First-principles data

Crystal; Symmetry; System; Functional; Remark; Result
trigonal Ac2S2Te; P-3m1, #164; (11-20)-oriented surface, 9.7 Å thick film; HSE06; -; "average distance from each atom to its closest neighbor 2.953 Å; film thickness (nucleus to nucleus) 7.520 Å; separation of the closest pair of atoms 2.794 Å"
D019 WIr3; P6_3/mmc, #194; -; mBEEF; -; density of states within about 0.4 eV of the Fermi energy 0.553 states/eV per atom
orthorhombic Ru3CoRh2Al6; Cmmm, #65; -; AM05; -; V/N 12.9 Å^3/atom
IrPt4Pd3; I4/mmm; (100) surface, 9.7 Å film; PBEsol; doubtful; density of states within about 0.2 eV of the Fermi energy 1.725 states/eV per atom
tetragonal Hf5ZrCo4; P4/mmm, #123; (110)-oriented surface, 4.4 Å thick film; PBEsol; -; surface energy 1.73 J/m^2
Co3Pt; I4/mmm; neutral Co vacancy (site 3 of 3), 32-atom cell; PBEsol+DMFT; doubtful: the cell, or its vacuum, may be too small for this result; "largest screened d-shell local moment in the paramagnetic phase 1.425 μB; instantaneous d-shell moment (maximum over sites) 1.826 μB"
trigonal TaNbMoP3; P3m1, #156; -; LDA; -; density of states within about 0.4 eV of the Fermi energy 0.367 states/eV per atom
monoclinic Ga6PSb5; Pm, #6; neutral V_Ga (site 2 of 6), relative to the pure elements, supercell of 24 atoms; r2SCAN; -; formation enthalpy 2.79 eV
tetragonal Ru2GeSn; P4/mmm, #123; neutral V_Sn, calculated in a cell of 32 atoms; HSE03; -; density of states within about 0.4 eV of the Fermi energy 0.251 states/eV per atom
orthorhombic TiTaB3; Cmcm, #63; -; optB88-vdW; -; density of states within about 0.2 eV of the Fermi energy 0.167 states/eV per atom
tetragonal LaCoSb2; P4/nmm, #129; (100)-oriented surface, 6.5 Å thick film; PET-OMat-S (machine-learned potential); -; surface energy 0.75 J/m^2
Nb6Zn7; R-3m; In substituting for Zn (6-fold site), 1 in 28; r2SCAN; -; substitution energy E_sub 0.31 eV
monoclinic RhNbSe2Te2; Pm, #6; Cl_Se (next to 2 Nb and 1 Rh), 1-in-8 replacement; rev-vdW-DF2; -; density of states within about 0.4 eV of the Fermi energy 0.337 states/eV per atom
Hf2ZrN; Cmmm; (100) surface, 7.2 Å film; PBEsol; -; calculated band gap E_g 0.00 eV
monoclinic Sb8Te3; C2/m, #12; neutral Sb_i, supercell of 33 atoms, under antimony-rich conditions; rev-vdW-DF2; doubtful: it includes the strain energy of another functional's geometry; formation enthalpy 2.70 eV
monoclinic Sn3Ge4Se2Te5; Cm, #8; S_Te (site 4 of 5), with 6.67% sulfur; r2SCAN; -; "calculated maximum bandgap in the neighbourhood of the Fermi energy 0.253 eV; calculated energy of the lowest unoccupied state relative to the highest occupied state 0.253 eV"